AlN, Ca_Al–Ti_Al pair, charge +1, spin 1/2, about C1 symmetry, nucleus: Al with 4 N at 1.85 to 1.90 Å, 1.9 Å from the atom with the most spin, the higher in isotropic coupling's size of 2 such; PBEsol on HSE06 geometries; ²⁷Al C_Q 5.02 MHz; integrated spin magnetization in the atom's Voronoi volume -0.002 electrons
GaAl3P4 (space group P-43m), Ni_Al defect, ordered compound, μ_i set to the pure elements; rev-vdW-DF2 with HSE06 band edges (remark: not checked against measurements); defect formation energy with E_F halfway between the VBM and CBM 2.43 eV; favoured charge state with the Fermi energy at the middle of the band gap -1 e
HfO2 (space group Pca21), Si on Hf's site next to Zr on Hf's site, charge +1, spin 1/2, about C1 symmetry, nucleus: O with 1 Si at 1.78 Å, 1 Hf at 2.48 Å and 1 Zr at 2.71 Å, with the most spin; DD-PBE0 on HSE06 geometries (remark: the electron may be partly the host's own); isotropic part of the ¹⁷O hyperfine tensor -47.2 MHz; anisotropic part b of the ¹⁷O hyperfine interaction (A∥ = a_iso + 2b) -109 MHz; ¹⁷O quadrupole coupling constant -10.5 MHz; integrated spin magnetization in the atom's Voronoi volume 0.698 electrons
monoclinic ZrO2 (space group P2_1/c), C_O–Sc_Zr pair, charge 0, spin 1/2, on the O site with 3 Zr at a mean 2.09 Å, about C1 symmetry, nucleus: O with 4 Zr at 2.12 to 2.30 Å, 2.64 Å from the atom with the most spin; HSE06 (remark: this charge is never the stable one); isotropic part of the ¹⁷O hyperfine tensor -19.7 MHz; anisotropic part b of the ¹⁷O hyperfine interaction (A∥ = a_iso + 2b) -4.88 MHz; ¹⁷O quadrupole coupling constant -0.79 MHz; quadrupolar asymmetry parameter η_Q 0.57; integrated spin magnetization in the atom's Voronoi volume 0.037 electrons; spin-up minus spin-down s occupation in the atom's PAW sphere 0.002 electrons
Ni–ligand bond scission in Ni(CH3N(CH3)CH2C(CH3)O)* forming Ni* and CH3N(CH3)CH2C(CH3)O* on NiAl(100) with Al termination; harmonic transition-state theory on rev-vdW-DF2 (remark: this method missed its lab check on barriers; an earlier saddle may be higher); log10 of the forward rate constant in s⁻¹ at 200 °C 7.1; log10 of the forward rate constant in s⁻¹ at 300 °C 8.0; log10 of the forward rate constant in s⁻¹ at 400 °C 8.6; lg(k_rev/s⁻¹) at 300 °C, site-normalised, unit coverages 5.1
polar orthorhombic (Pca21) ZrO2 with Be on 3.12% of the cation sites and compensating vacancies on 1.56% of the O sites, (001) film at -2% biaxial strain, one quasi-random Zr31BeO63 cell, uniform polarization reversal through the tetragonal structure; r2SCAN+rVV10; average displacement of the anions with respect to the cations 0.558 angstrom; average effective charge carried by an anion during switching -2.06 e
β-Si3N4(0001) with 6.0 NH2 and 6.0 NH per nm², reaction N-SiH2(NHtBu)* + NH2 → N-SiH(NH2)(NHtBu)* + H (ligand's substitution by a radical; following N-H* + SiH2(NHtBu)2 → N-SiH2(NHtBu)* + tBuNH2; the grafted Si is bonded to one NH of the surface), 1.50 nm² cell; ωB97M-V//r2SCAN+rVV10 (remark: not checked against measurements); energy of reaction between isolated reactants and isolated products -0.82 eV
oxidation of the Ge–Si bond in the SiGe cluster model GeH2(SiH3)-SiH3 by H2O2 in aqueous solution, reactants plus 6 explicit H2O, etchant conc. 1 M, multistep oxidative route; r2SCAN-D4/SMD//B3LYP-D4 (remark: this method missed its lab check; a lower path may exist; ωB97M-V's barriers for Ge and SiGe are far above those from measured etch rates); ΔG‡(25 °C, largest rise from reactants or any earlier minimum) 103.8 kJ/mol; base-10 logarithm of the per-bond Eyring rate in s⁻¹ at 25 °C and an etchant concentration of 1 mol L⁻¹ -5.4
clean anatase TiO2(101) surface, ordered monolayer of the carboxylic acid C8H8O2 (R-COOH → RCOO* + H*, R = benzyl, H* on a surface anion), areal density 2.58 nm⁻², 1-molecule supercell; rev-vdW-DF2 (remark: this kind of calculation missed its lab check; such tilts were far too large); tail tilt angle θ from the surface normal 74 degrees
clean Ru(0001), band of the Ti-Cl stretch of Cl bonded to Ti (mixed with the symmetric Ru-Ti stretch of Ti bonded to Cl and three Ru; one mode per cell) at the reacting site after the step TiCl2* → TiCl* + Cl* (earlier: TiCl4 dissociates at its bond to Cl, then the fragment gives Cl to the face), supercell cross-section 1.0 nm²; r2SCAN+rVV10 (remark: not checked against measurements; the product may have lower forms); IR intensity per cell from the dynamic dipole normal to the surface 64 km/mol
Ni2Si (space group Pnma), freestanding 1.23 nm thick membrane with (100) surface orientation, made, 30-layer slab, Ni-terminated on both sides, outermost Ni–Ni interlayer spacing 0.63 Å before relaxation, transport along [010] at 300 K; PBEsol on rescaled r2SCAN geometries (remark: not checked against measurements); G_ball/W (ΔE_F = -0.2 eV) 10.6 G₀/nm; G_ball/W (ΔE_F = -0.1 eV) 9.70 G₀/nm; G_ball/W (ΔE_F = +0.1 eV) 7.00 G₀/nm; G_ball/W (ΔE_F = +0.2 eV) 6.18 G₀/nm
the gas-phase dissociative electron attachment e⁻ + SnMe3(iPr) → SnMe3⁻ + iPr; CCSD(T)//ωB97X-D3(BJ) (remark: not checked against measurements); thermodynamic threshold (T = 0 K) 1.11 eV
gaseous tBuBr, name: tert-butyl bromide; binary-encounter-Bethe (BEB) theory on Hartree-Fock orbitals with an ωB97M-V threshold (remark: this method missed its lab check); total electron-impact ionization cross section at the peak 14.7 Å²
initially bare Nb(110), after adsorbing 19.6 F per nm², 0.92 nm² cell; r2SCAN+rVV10 (remark: a rebuilt layer, which a real surface needn't reach; from a provisional projection); ⟨ICOHP⟩ of intact Nb–Nb back bonds, before modification, surface Nb sites taking up 3 added F -2.13 eV; ⟨ICOHP⟩ of intact Nb–Nb backbonds, after modification, surface Nb with 3 added F -1.79 eV
gaseous C2Cl4, name: tetrachloroethylene; binary-encounter-Bethe (BEB) theory on G0W0 levels//ωB97X-D3(BJ) (remark: this method missed its lab check); total electron-impact ionization cross section at the peak 16.9 Å²
RhAl (space group Pm-3m), Mg diffusion via vacancies, substitutional on the Rh site, paired with V_Rh; RPBE on r2SCAN geometries (remark: the same calculation in r2SCAN missed its lab check; an upper bound); Q at fixed vacancy concentration 3.13 eV
amorphous SiO2 with 4.1 OH per nm², reaction O-H* + O-NbF4* → (O)2NbF3* + HF (later ligand exchange; following O-H* + NbF5 → O-NbF4* + HF; the grafted Nb is bonded to one O and one OH of the surface), 1.45 nm² cell; transition-state theory on RPBE//r2SCAN+rVV10 (remark: r2SCAN+rVV10 missed its lab check on barriers; a lower path may exist; one patch of a glass that a learned potential made; the saddle may be that of another motion); log10 of k in 1/s for the activated step at a temperature of 100 °C -0.1; log10 of k in 1/s for the activated step at a temperature of 200 °C 2.8; log10 of k in 1/s for the activated step at a temperature of 300 °C 4.7; log10 of k in 1/s for the activated step at a temperature of 400 °C 6.1
Nb4N3 (space group I4/mmm), H interstitial migration; r2SCAN+rVV10 on rescaled r2SCAN geometries (remark: not checked against measurements; a lower path may have been missed); migration barrier for 3D diffusion without ZPE correction 3.45 eV; E_m for 3D diffusion (incl. r2SCAN ZPE) 3.57 eV
6-layer stack of BN in Ab Bc Ca Ab Bc Ab stacking, stacking written from the bottom layer up, anion sites capitalized; LDA (remark: not checked against measurements; the LDA lacks long-range dispersion); per-interface interlayer cohesive energy 10.27 meV/Å²
amorphous HfO2 on amorphous SiO2, Si atom (bonded to 4 O at 1.59 to 1.72 Å; 3.8 Å from the defect's centre; 1.7 Å into the amorphous SiO2 from the interface) at an O vacancy with added H (charge +3; 0.9 Å into the amorphous HfO2 from the interface) in a stack; PBEsol ΔSCF on HSE06 geometries (remark: atoms' shifts narrowly missed their lab check; one small model of the interface; includes a wider rearrangement of the stack; atoms move off their sites; the passivant doesn't stay bonded at the defect; the frozen core made Si's shifts 12% too large in test molecules); Si 2p binding energy shift relative to the average inside the defect-free amorphous SiO2 1.29 eV; initial-state term of the Si 2p XPS chemical shift, measured from the mean peak position within the amorphous SiO2 layer of the model without the defect 1.45 eV; core-hole screening part of the silicon 2p XPS peak shift from the mean position inside the defect-free amorphous SiO2 layer -0.16 eV
H2O* + O* → 2 OH* over the (211) face of Rh at an initial O coverage of 7.5 nm⁻², cell cross-section 1.07 nm^2; rev-vdW-DF2 (remark: not checked against measurements); Δ_rE for separately adsorbed species -0.72 eV
PbZrO3 (space group Pbam), vanadium incorporated on the Pb sublattice, at the 4h position with 8 O nearest neighbours, average bond length 2.73 Å; G₀W₀@r2SCAN + r2SCAN relaxation energies (remark: less sure for a partly filled d or f shell; the host's gap is unsure; not converged with the cell's size; not checked against measurements); ε(2+/3+) − E_v 1.67 eV
a-In-Zn-O (cation ratio In:Zn = 2:1), Zn atom (with a share of the trapped electrons; neighbours O at 1.90, 1.94 and 2.19 Å; nearest metal In at 2.72 Å; 1.76 Å from the defect) at an O vacancy with one H 3.8 Å away (charge -1; as H on metal; the missing O was bonded to 3 In and 1 Zn; the metals nearest to the vacant site are Zn at 1.8 Å, In at 1.8 Å, In at 2.2 Å, Zn at 2.9 Å and In at 3.2 Å); LAK on r2SCAN geometries (remark: such values missed their lab check; a learned potential made the glass; it may ionize in a larger cell; metals trap two of the electrons, and in HSE06 such forms are almost never as stable as charge +1); C_Q (e²qQ/h) of ⁶⁷Zn 27.2 MHz; η_Q 0.57
RhSi (space group Pnma), Pt_Rh defect; r2SCAN; partial charge on platinum from Bader analysis -1.26 e; local magnetic moment on Pt 0 μ_B; relaxation volume 2.2 Å^3; closest Pt-Si contact 2.44 angstrom; closest Pt-Rh contact 2.82 angstrom